Calculated properties

polar orthorhombic (Pca21) ZrO2 with Y on 6.25% of the cation sites and compensating vacancies on 1.56% of the O sites, (111) film at +2% biaxial strain, one quasi-random Zr30Y2O63 cell, uniform polarization reversal with the polar and spacer layers swapping roles / HSE06 on r2SCAN+rVV10 geometries / computed band-gap energy (at the transition state): 5.1 eV
gas-phase dissociative electron attachment e⁻ + SiF3(NHtBu) → SiF2(NHtBu)⁻ + F / B2GP-PLYP-D3(BJ)//ωB97X-D3(BJ) (remark: not checked against measurements) / 0 K thermochemical threshold energy: 5.33 eV
elemental ruthenium [No. 194], substitutional As solute on the Ru site at the (0001) deformation fault (I2) / DFT (r2SCAN) (remark: not checked against measurements) / ΔE_seg (site adjacent to the fault plane, nearest position, negative = segregation favored): -0.607 eV
the (210) twin boundary in C54 TiSi2, with a the shortest axis and c the longest / PBEsol + Landauer transport (remark: the same calculation in r2SCAN missed its lab check on pure metals' clean boundaries) / specific resistance: 2.22 fΩ m² / mean electron reflection probability: 59.6 % / G/A (Landauer): 0.2683 ×10¹⁵ S/m²
gaseous TaF5(NH3) / PBE0-D3(BJ) / dipole moment: 4.94 D / HOMO energy level: -10.93 eV / computed ΔE_HOMO-LUMO: 9.35 eV / zero point energy: 131.7 kJ mol⁻¹ / molar entropy under standard conditions of pressure, 298 K: 402 J/(mol K) / wavenumber of the strongest IR-active mode in the harmonic approximation: 677 cm-1
reaction FeI2(CO)4(g) + e⁻ → FeI2(CO)3⁺(g, rearranged) + CO(g) + 2e⁻ / r2SCAN-D4//ωB97X-D3(BJ) (remark: not checked against measurements; a ground state's spin is unsure; lacks the spin-orbit correction) / 0 K thermochemical threshold energy: 10.24 eV
substrate-free 1L 2H-MoTe2 with one Ru adatom / hybrid DFT (HSE06) (remark: the same atoms are lower as another defect; such sites, shapes and spins missed their lab check) / total spin moment, charge state +1: 3 μB / nearest-neighbour Ru–Te distance in charge state +1: 2.61 Å / Ru atom height h relative to the outer atomic plane of the sheet at charge +1: 1.50 Å / q_Bader(Ru), charge state +1: 0.21 e / total spin moment, charge state 0: 2 μB / nearest-neighbour Ru–Te distance in charge state 0: 2.51 Å
In-Ga-Zn oxide (amorphous, 4:2:3 metal atomic ratio), O atom (bonded to 4 In; 3.23 Å from the defect) at an O vacancy (charge +2; the missing O was bonded to 2 In, 1 Ga and 1 Zn; nearest metals Zn at 1.8 Å, Ga at 2.5 Å, In at 2.6 Å, In at 2.7 Å and Zn at 3.5 Å) / HSE06 on r2SCAN geometries (remark: such values missed their lab check; a learned potential made the glass; the structure isn't a minimum in HSE06) / ¹⁷O NMR quadrupolar coupling parameter C_Q: 1.31 MHz
pseudomorphic W on bare TaC(100), 2 monolayers / r2SCAN+rVV10 / electron work function: 4.23 eV / shortest distance between the first layer and substrate C atoms: 2.11 Å / Bader charge per atom in the first layer: 0.22 e / absolute Hirshfeld spin moment per atom of the top layer: 0.00 μB / surface d-band center vs. E_F, top layer: 0.13 eV
Se-substitutional C in freestanding ML GaSe / r2SCAN+rVV10 (remark: such values missed their lab check) / (2+/+) level relative to the valence band maximum: -0.73 eV / (2+/+) level's depth below the conduction band minimum: 3.32 eV / position of the +2/+1 defect transition level relative to E_vac: -6.82 eV / (+/0) level relative to the valence band maximum: -0.15 eV / (+/0) level's depth below the conduction band minimum: 2.74 eV / position of the +1/0 defect transition level relative to E_vac: -6.23 eV
aluminium [No. 225], B-O interstitial pair, 108-site cell, pair separation 4.42 Å, no common host neighbours, B with 6 and O with 4 Al neighbours / RPBE on rescaled r2SCAN geometries (remark: not checked against measurements; takes r2SCAN's k-mesh correction, which is too large for this functional) / pair binding energy (positive when binding is favorable): -0.026 eV
indium gallium oxide (amorphous, 1 In per 1 Ga), Ga atom (bonded to 5 O; 3.95 Å from the defect) at interstitial H (charge +1; as a hydroxyl; nearest metals In at 2.7 Å, In at 2.7 Å, In at 2.7 Å, Ga at 3.0 Å and In at 3.3 Å) / DFT (r2SCAN) (remark: such values missed their lab check; a learned potential made the glass) / C_Q(⁷¹Ga): 9.7 MHz / quadrupolar asymmetry parameter η_Q: 0.82
near-interface O vacancy in Al2O3/GaN(0001), Al2O3/GaN interface #2 (N-polar, (000-1)), 2.9 Å on the amorphous Al2O3 side, bonded to 3 Al, E_F at the valence-band top of GaN, O2 molecules as reference / DFT (r2SCAN) (remark: one site in one model; not checked against measurements) / formation energy of the defect with charge q = +1: 5.16 eV / formation energy of the defect with charge q = 0: 6.00 eV
amorphous In-Zn oxide (In:Zn = 1:3), O atom (bonded to 3 In and 1 Zn; 2.96 Å from the defect) at an O vacancy holding one H (charge +1; as H on metal; the missing O was bonded to 2 In and 2 Zn; nearest metals In at 2.1 Å, Zn at 2.2 Å, In at 2.5 Å, Zn at 2.7 Å and Zn at 2.7 Å) / LAK on r2SCAN geometries (remark: such values missed their lab check; a learned potential made the glass) / ¹⁷O NMR quadrupolar coupling parameter C_Q: 2.40 MHz
polar orthorhombic (Pca21) Hf0.5Zr0.5O2 with Gd on 6.25% of the cation sites and Ta on 6.25% of the cation sites, no applied stress, one quasirandom Hf14Zr14Gd2Ta2O64 supercell, lowest-energy route found for polarity inversion of 32 f.u., path unconstrained / HSE06 on r2SCAN+rVV10 geometries (remark: 4f levels left out) / computed band-gap energy (at the transition state): 5.5 eV
amorphous Ta2O5 with 4.7 OH/nm², MoCl5 adsorbed on a full inhibitor layer of butylphosphonic acid (bound by BuPO3H2 + OH* → PC4H10O3* + H2O; 4.7 per nm²), in-plane cell area 1.27 nm², pressure of the gas 10 Pa / transition-state theory on HSE06-D3(BJ)//r2SCAN+rVV10 (remark: not checked against measurements; one patch of a glass that a learned potential made; the slab has a lower form; with estimated vibrations) / log10 of the equilibrium fractional coverage by the intact molecule at 400 °C, ignoring reactions: -8.2
gas-phase reaction InF2 → InF + F / a collision-limit estimate on ωB97M-V//PBE0-D3(BJ) (remark: not checked against measurements) / upper limit of log10 k∞ (k∞ in s⁻¹) at 200 °C: -12.3 / upper limit of log10 k∞ (k∞ in s⁻¹) at 300 °C: -7.5 / upper limit of log10 k∞ (k∞ in s⁻¹) at 400 °C: -4.1
monoclinic gallium sesquioxide, substitutional gold impurity at the gallium site, +2 charge state, on the gallium site with 6 oxygen neighbors between 1.94 and 2.07 Å / DFT (r2SCAN) (remark: such values missed their lab check, which had only other elements) / initial-state chemical shift of the Ga 2p binding energy with respect to the defect-free host, averaged over 2 atoms located 3.1 Å from the center of the defect: 0.84 eV / initial-state chemical shift of the Ga 2p binding energy with respect to the defect-free host, averaged over 2 atoms located 3.2 Å from the center of the defect: 0.88 eV / gallium 2p initial-state chemical shift in binding energy, referenced to the perfect lattice and averaged over the 3 atoms in the lower-valued of 2 distinct sets lying 3.4 Å from the centre of the defect: 0.77 eV / Ga 2p BE shift vs. defect-free bulk in the initial-state approximation (single atom 3.4 Å from the defect centre, higher-valued of 2 environments at this distance): 0.85 eV
(110) face of bare tungsten, ordered monolayer of the thiol C11H24OS (R-SH → RS* + ½ H2, R = 11-hydroxyundecyl), surface density 3.54 molecules per nm², 1 in each cell / r2SCAN+rVV10 on rev-vdW-DF2 geometries (remark: this kind of calculation missed its lab check; such changes were mostly too negative) / coating-induced work function change: -2.72 eV
bare Si(100) in the p(2×2) buckled-dimer reconstruction, surface Si atom (bonded to 3 Si, and to Cl of the adsorbate; 0.4 Å below the adsorbate-free surface's top heavy atom) beside intact adsorbed Si2Cl6, surface concentration Γ = 0.85 nm⁻² / r2SCAN ΔSCF on r2SCAN+rVV10 geometries (remark: its lab check passed, but had no case like this; at best metastable, as a reacted form is lower) / Si 2p3/2 BE (vs. E_vac of the adsorbate-free surface, one-point calibration to experiment): 105.25 eV / Si 2p3/2 chemical shift referenced to the substrate's own Si 2p3/2 line: 1.01 eV / initial-state contribution to the substrate-referenced silicon 2p3/2 binding-energy shift: 0.91 eV / ΔBE_final(Si 2p3/2) vs. substrate peak: 0.10 eV
LuPt2Si [Pnma], r2SCAN structure, axes c < b < a / r2SCAN + Boltzmann transport with a constant mean free path (remark: not checked against measurements) / orbital contribution to the transverse MR ratio (3-axis avg., B·λ = 100 T·nm): 1.7 % / orbital contribution to the transverse MR ratio (3-axis avg., B·λ = 1000 T·nm): 44 % / longitudinal Lorentz-force magnetoresistance Δρ/ρ_0 (three-axis mean, B × mean free path = 100 T nm): 1.2 % / longitudinal Lorentz-force magnetoresistance Δρ/ρ_0 (three-axis mean, B × mean free path = 1000 T nm): 33 %
amorphous InGaZnO4 of low density (4.75 g/cm³), Ga atom (bonded to 4 O; 3.26 Å from the defect) at interstitial H (charge -1; as H on metal; nearest metals Zn at 1.7 Å, In at 2.1 Å, Zn at 2.9 Å, In at 2.9 Å and Ga at 3.3 Å) / HSE06 on r2SCAN geometries (remark: such values missed their lab check; a learned potential made the glass; usually not the lowest form at this charge) / C_Q(⁷¹Ga): -8.1 MHz
Ru dissolved interstitially in a-Si:H with 10% H, averaged over cells with only the lowest-energy site of each counted / r2SCAN+rVV10 on r2SCAN geometries (remark: not checked against measurements; a learned potential made the glass; an electronic state is unsure) / (0/-) level relative to the valence band maximum: 0.69 eV
α-gallium mononitride, antisite gallium on the nitrogen sublattice, charge +3, spin 1/2, about Cs symmetry, nucleus: Ga with 2 N at 2.13 Å and 3 Ga at 2.38 to 2.39 Å, part of the defect and with the most spin / DD-PBE0 on HSE06 geometries (remark: this charge is never the stable one; the isotropic part lacks core polarization) / isotropic hf interaction constant a of ⁶⁹Ga: 422 MHz / Ga-69 dipolar hyperfine constant A_dip (A∥ = A_iso + 2A_dip): 123 MHz